First-principles data

Al2Fe in No. 70
functional: r2SCAN
remark: not an altermagnet
current spin polarization along the optimal direction: 0.00 %
max. AM spin splitting: 0.00 eV
average altermagnetic (AM) splitting of opposite-spin bands: 0.000 eV